DFT results

At the TM level, the (100) facet of Ru$_{2}$LaGe$_{2}$ (I4/mmm) (d$_{slab}$ = 4.3 Å) (remark: doubtful: it includes the strain energy of another functional's geometry) shows a surface energy per unit area of 1.97 J/m2.